{"compound": "[Pt(NH3)3(OH)]+ in water", "system": "sq. planar, 2S + 1 = 1", "method": "B3LYP-D4/C-PCM with 12 explicit outer waters", "mean Pt–N(ammine) distance [Å]": 2.066, "mean Pt–O(hydroxido) bond length [Å]": 2.045, "number of H-bonds donated to outer-shell waters": 8, "H-bond count with outer waters (solute as acceptor)": 2}
{"compound": "Ta5N6", "space_group": "P6_3/mcm, no. 193", "system": "Pd_{N} center", "method": "RPBE on r²SCAN geometries", "remark": "not checked against measurements", "solution energy of Pd relative to bulk Pd and N2 [eV]": 3.20}
{"compound": "amorphous Ga-Zn-O with Ga:Zn = 2:1", "system": "O atom (bonded to 3 Ga and 1 Zn; to 2 Ga and 1 Zn without the defect; 3.88 Å from the defect) at interstitial H (charge -1; as a hydroxyl; nearest metals Ga at 2.5 Å, Ga at 2.7 Å, Ga at 3.1 Å, Ga at 3.3 Å and Ga at 3.3 Å)", "method": "DFT-r2SCAN", "remark": "not checked against measurements; a learned potential made the glass; metals trap two of the electrons; includes a lasting rearrangement of the glass; without the cell's charged background, about 0.2 eV higher per unit of positive charge; with the core hole its sign may differ", "initial-state O 1s core-level binding energy shift relative to the O average in the defect-free film [eV]": 0.29, "O 1s binding energy shift in the initial-state approximation, relative to the same atom without the defect [eV]": -0.59}
{"compound": "bare monoclinic HfO2(-111)", "system": "Si atom (bonded to O and 3 C) of intact adsorbed SiMe3(OMe), coverage 0.76 per nm²", "method": "HSE06 ΔSCF on r²SCAN+rVV10 geometries", "remark": "its lab check passed, but had no case like this", "Si 2p3/2 BE (vs. E_vac of the adsorbate-free surface, one-point calibration to experiment) [eV]": 106.84}
{"compound": "interstitial-type N defect near the boundary of non-crystalline Al2O3 on non-crystalline InGaZn4O7", "system": "1.7 Å into amorphous InGaZn4O7 from interface 1, bonded to 1 Al + 2 O at charge +3 and to 1 O + 3 Zn at charge -1", "method": "DFT-r2SCAN", "remark": "one site in one model; one charge is only metastable; the glass itself may hold the carrier; the same calculation in HSE06 missed its lab check", "Fermi level above the amorphous InGaZn4O7 VBM at which charge states 0 and -1 have equal formation energy [eV]": 1.83}
{"compound": "Pd at the Σ7 (321)[-111] symmetric tilt grain boundary in bcc Mo", "system": "one solute atom per 0.93 nm²", "method": "DFT-r2SCAN", "remark": "this method missed its lab check", "impurity segregation energy from substitutional solution in bulk molybdenum, energetically most favourable site (negative if bound) [eV]": -1.12}
{"compound": "gaseous phenol", "method": "binary-encounter-Bethe (BEB) theory on G0W0 levels//ωB97X-D3(BJ)", "remark": "not checked against measurements", "electron-impact total ionization cross section (TICS) at 10 eV [Å²]": 0.334, "electron-impact total ionization cross section (TICS) at 12 eV [Å²]": 0.996, "electron-impact total ionization cross section (TICS) at 15 eV [Å²]": 2.51, "electron-impact total ionization cross section (TICS) at 20 eV [Å²]": 5.71, "electron-impact total ionization cross section (TICS) at 30 eV [Å²]": 10.6, "electron-impact total ionization cross section (TICS) at 50 eV [Å²]": 14.8}
{"compound": "one N2 molecule on free-standing monolayer 1H-MoS2 with a vacancy of one Mo and three of its S neighbours (cut from the upper face)", "system": "in its physisorption well on the upper side", "method": "r²SCAN+rVV10", "remark": "the defect has reconstructed, with an atom moved to another site", "calculated gap between the highest occupied and lowest unoccupied states at Γ for a sheet supercell of 77 atoms [eV]": 0.98}
{"compound": "Pd adatom on the Si-terminated PdSi(100) surface (MnP structure)", "system": "unreconstructed surface", "method": "DFT-r2SCAN", "remark": "not checked against measurements; its lowest form is Pd on Si's site plus Si adatom; a lower form of the defect may exist; may not be converged with the cell's size; another, rearranged cut of this plane is lower; this ideal face wouldn't be stable in equilibrium", "effective formation energy at 300 °C relative to the stoichiometric bulk crystal [eV]": 0.35}
{"compound": "H-covered Ge(110) with one adatom bound to each topmost Ge", "system": "etch step (*Ge)(*GeH)Ge(OH)2 + HF(g) → (*GeH)GeF(OH)2 + *GeH (HF breaking the Ge-Ge back bond; once the site has reacted with 1 H2O), periodic slab with a lateral area of 1.36 nm²", "method": "r²SCAN+rVV10", "new Ge-F bond length in the product [Å]": 1.76, "new Ge-H bond length in the product [Å]": 1.53}
{"compound": "β-Si3N4(0001) with 6.0 Si–H bonds and 6.0 NH groups per nm²", "system": "one impact of a neutral 50 eV Ar atom, perpendicular impact on a slab at 0 K, lateral offsets of 0.10 Å from H lying 0.6 Å above the uppermost host atom and 0.53 Å from N lying 0.2 Å below it, depth positive below that atom", "method": "r²SCAN molecular dynamics", "remark": "one trajectory, not a mean", "potential energy change at 0.8 fs [eV]": -0.03, "potential energy change at 5 fs [eV]": 0.04, "potential energy change at 9.2 fs [eV]": 1.01, "potential energy change at 13.4 fs [eV]": 6.17, "potential energy change at 16.6 fs [eV]": 11.40, "potential energy change at 18.1 fs [eV]": 14.40}
{"compound": "substitutional defect Co_Zr in an unsupported 1T-ZrS2 sheet one monolayer thick", "method": "DFT-HSE06", "remark": "a hybrid suits the metal reservoir poorly; a lower bound, as the guest's own compounds aren't counted; not checked against measurements", "formation energy E_f of the neutral defect in the Zr-rich limit, relative to hcp Co [eV]": 5.42, "formation energy E_f of the neutral defect in the S-rich limit, relative to hcp Co [eV]": 0.13}
{"compound": "OH-terminated anatase TiO2(001) (4.7 terminal OH nm⁻²)", "system": "O atom (in C6H18N3O3Ti; bonded to O and C, and to Ti of the surface) of the adsorbed product of the step O-Ti(NMe2)3* + O3 → O-Ti(NMe2)2(NMeCH2-OOOH)* (earlier: Ti(NMe2)4 binds at O-H and loses NMe2 as HNMe2), at a coverage of 0.78/nm²", "method": "r²SCAN on r²SCAN+rVV10 geometries", "remark": "the real surface's full reconstruction is left out; the product may have lower forms; less sure, as electrons probably drifted into a level that the hole pulls down", "O Bader charge (core-hole state, incl. hole charge) [e]": -0.35, "number of electrons gained by the adsorbate on core-hole formation from Bader analysis, which overestimates the charge transfer": 0.14}
{"compound": "fcc Ir Σ9 (114)[1-10] symmetrical tilt grain boundary containing C", "system": "interstitial impurity, 3.19 impurity atoms per nm²", "method": "LAK + Landauer transport", "remark": "the same calculation in r2SCAN missed its lab check on pure metals' clean boundaries; a lower structure may exist; may not be converged", "solute-induced increase in specific grain boundary resistance [fΩ m²]": 0.082, "ASR (area-specific resistance) [fΩ m²]": 0.652, "mean probability of electron backscattering at the interface [%]": 56.8, "Landauer conductance per unit area [×10¹⁵ S/m²]": 0.8719}
{"compound": "encounter complex in the gas-phase protolytic reaction of Si(OCH3)2(OH)2 with H2O yielding Si(OCH3)(OH)3 and CH3OH", "system": "multiplicity = 1", "method": "ωB97M-V//ωB97X-D3(BJ)", "remark": "not checked against measurements", "relative enthalpy at 298 K (vs. separated reactants) [kJ/mol]": -30.9}
{"compound": "hydroxylated α-Al2O3(0001) surface with 15.3 bridging OH groups per nm²", "system": "band of the C-O stretch of CO bonded to Ru (the lower in wavenumber of 2 such; one mode per cell) at the reacting site after the step Ru(dmbd)(CO)3 → Ru(dmbd)(CO)2* + CO (dmbd = 2,3-dimethylbutadiene), lateral cell size 1.4 nm²", "method": "rev-vdW-DF2", "remark": "not checked against measurements; the product may have lower forms", "infrared band strength per cell for out-of-plane polarisation [km/mol]": 0.0}
{"compound": "gas-phase dissociative electron attachment e⁻ + Cu(hfac)2 → Cu(hfac)⁻ + hfac", "system": "hfac: hexafluoroacetylacetonato", "method": "B2GP-PLYP-D3(BJ)//ωB97X-D3(BJ)", "remark": "not checked against measurements", "thermodynamic threshold (T = 0 K) [eV]": 1.38}
{"compound": "amorphous indium gallium zinc oxide with an atomic ratio of In:Ga:Zn = 1:4:1", "system": "Ga atom (neighbours O at 1.83, 1.83, 1.86 and 1.92 Å; nearest metal Ga at 2.74 Å; 2.32 Å from the defect) at an O vacancy (charge +2; the missing O was bonded to 2 Ga and 1 Zn; nearest metals Ga at 2.3 Å, Zn at 2.4 Å, Ga at 2.6 Å, Ga at 3.5 Å and Ga at 3.6 Å)", "method": "DFT-r2SCAN", "remark": "such values missed their lab check; a learned potential made the glass", "⁷¹Ga quadrupolar coupling constant C_Q [MHz]": 31.3, "quadrupolar asymmetry parameter η_Q": 0.66}
{"compound": "zinc-blende AlSb", "system": "Ag_{Al} center", "method": "DD-RSH-CAM", "d_NN(Ag–Sb) at q = 0 [Å]": 2.70, "displacement of Ag from the lattice site in charge state 0 [Å]": 0.02, "d_NN(Ag–Sb) at q = -1 [Å]": 2.68, "displacement of Ag from the lattice site in charge state -1 [Å]": 0.01, "d_NN(Ag–Sb) at q = -2 [Å]": 2.67, "displacement of Ag from the lattice site in charge state -2 [Å]": 0.01}
{"compound": "cleavage of the Ti–O bond by HCl in water for the Ti(OH)2F-OTi(OH)3 cluster model of TiO2", "system": "reactants plus 3 explicit H2O, preformed etchant complex conc. 1 M, incoming group attaches to the metal first", "method": "PBE0-D3(BJ)/SMD//B3LYP-D4", "remark": "this method missed its lab check; a lower path may exist; the metal has fewer neighbors than in many solids, so may react far more easily than its film; the metal may hold too few waters; ωB97M-V's barriers on metals are below measured ones; forms with a further bridge, which can be much lower, were left out", "Gibbs free energy barrier at 25 °C (largest rise from the reactants or any preceding minimum) [kJ/mol]": 46.7, "per-bond log10 TST rate (rate in s⁻¹) for 1 M preassociated etchant at T = 25 °C": 4.6}
{"compound": "Nb2N", "space_group": "P-31m", "system": "interstitial Au", "method": "DFT-r2SCAN", "Bader charge on Au [e]": -1.51, "atomic magnetic moment of gold [Bohr magnetons]": 0, "relaxation volume ΔV_rel [Å^3]": 22.7, "minimum Au-Nb distance [Å]": 2.40, "minimum Au-N distance [Å]": 2.87}
{"compound": "a-SiOC (9 at.% C, H-free, Si42C10O64 supercell)", "system": "reaction Si-C + HBr → Si-Br + H-C of one molecule with one Si-C bond, local environment of one typical 1.89 Å bond: 2 O and 2 C around the attacked Si, 4 Si around the leaving C, whose remaining bonds make 82°, 112° and 120° with that bond", "method": "r²SCAN+rVV10", "remark": "this method missed its lab check on reaction energies; the glass is a bond-switching model", "E(product) − E(empty glass) − E(free molecule) [eV]": 1.30}
{"compound": "alpha-quartz SiO2", "space_group": "P3_221, no. 154", "system": "Zr_{Si}-B_{Si} complex, charge 0, spin 1/2, about C1 symmetry, nucleus: Si with 4 O at 1.60 to 1.61 Å, 4.3 Å from the atom with the most spin", "method": "DD-PBE0 on HSE06 geometries", "remark": "the isotropic part lacks core polarization", "isotropic hyperfine constant a(²⁹Si) [MHz]": -1.02, "axial component b of the ²⁹Si hyperfine tensor (A∥ = a + 2b) [MHz]": -0.20}
{"compound": "m-ZrO2(001) with 7.5 bridging OH nm⁻², after Cl substitution of 1.9 OH nm⁻²", "system": "reaction OH(surface) + 1/2 Cl2(g) → Cl(surface) + 1/2 O2(g) + 1/2 H2(g), lateral cell area of 1.07 nm²", "method": "HSE06//r²SCAN+rVV10", "remark": "not checked against measurements", "mean differential reaction energy over the range from zero to this coverage [eV]": 1.64}